Calculated properties

With r2SCAN, we obtain for a neutral O vacancy (site 1 of 2) in Ba5LaO6 [C2/m] (36-atom cell, from the pure elements) an E_form of 6.69 eV.
With PBEsol, we obtain for a neutral Co vacancy (next to 8 Co and 4 Ni) in MnCo5Ni2 [P4/mmm] (32-atom cell, from the pure elements) an E_form of 2.15 eV.
Calculations on the Va_O⁰ defect (site 2 of 2) in ScSi2TaO8 [I-4, No. 82] (24-atom cell, μi = μi(pure element)) with PBEsol yield an E_form of 5.44 eV.
With PET-OMat-S (machine-learned potential), we obtain for the Va_Se⁰ defect (site 3 of 6) in NbMo3Se6Te2 [P3m1, No. 156] (36-atom cell, μi = μi(pure element)) (remark: doubtful: it includes the strain energy of another functional's geometry) an E_form of 3.06 eV.
Calculations on the Va_Sc⁰ defect in Sc3Zr3FeBi2 [P-62m, No. 189] (27-atom cell, μi = μi(pure element)) with optB88-vdW (remark: doubtful: it includes the strain energy of another functional's geometry) yield an E_form of 1.55 eV.
Calculations on a neutral Ca interstitial in Ca3Mg3In8 [C2/m] (28-atom cell, from the pure elements) with PET-MAD-S 1.6 (machine-learned potential) yield an E_form of 1.57 eV.
With HSE06, we obtain for the Va_S⁰ defect (site 2 of 4) in Cd5ZnS4Te2 [P3m1, No. 156] (36-atom cell, μi = μi(pure element)) an E_form of 3.01 eV.
Calculations on the B_i⁰ defect in Cu14AlSn [Amm2, No. 38] (48-atom cell, μi = μi(pure element)) with vdW-DF2 (remark: doubtful: it includes the strain energy of another functional's geometry) yield an E_form of 2.77 eV.
Calculations on the Va_Cd⁰ defect in CdHg3Se2Te2 [R3m, No. 160] (32-atom cell, μi = μi(pure element)) with PET-MAD-S 1.6 (machine-learned potential) yield an E_form of 2.60 eV.
Calculations on the Al_i⁰ defect in La3AgAl3Ge2 [P31m, No. 157] (27-atom cell, μi = μi(pure element)) with HSE06 (remark: doubtful: it includes the strain energy of another functional's geometry) yield an E_form of 2.67 eV.
Calculations on the Al_i⁰ defect in In4AlP4Sb [Cm, No. 8] (30-atom cell, μi = μi(pure element)) with r2SCAN (remark: doubtful) yield an E_form of 2.64 eV.
Calculations on the Va_Cu⁰ defect (next to 4 Al, 3 Cu and 4 Ir) in Ir2Cu3Al3 [P3m1, No. 156] (32-atom cell, μi = μi(pure element)) with LDA (remark: doubtful: it includes the strain energy of another functional's geometry) yield an E_form of 0.76 eV.
Calculations on the Va_As⁰ defect (site 1 of 2) in Ga2Al2As3Sb [Cmm2, No. 35] (32-atom cell, μi = μi(pure element)) with MACE-MPA-0 (machine-learned potential) yield an E_form of 2.69 eV.
With LAK, we obtain for the S_i⁰ defect in Mg2OS [Pmmn, No. 59] (32-atom cell, μi = μi(pure element)) (remark: doubtful: it includes the strain energy of another functional's geometry) an E_form of 2.70 eV.
Calculations on the Ir_La⁰ defect in LaIrAl6 [P4/mmm, No. 123] (32-atom cell, μi = μi(pure element)) with HSE06 (remark: doubtful: it includes the strain energy of another functional's geometry) yield an E_form of 4.62 eV.
Calculations on the Va_Pd⁰ defect (site 1 of 6) in Pd15AuSn4 [P4/mmm, No. 123] (40-atom cell, μi = μi(pure element)) with PET-MAD-S 1.6 (machine-learned potential) yield an E_form of 1.33 eV.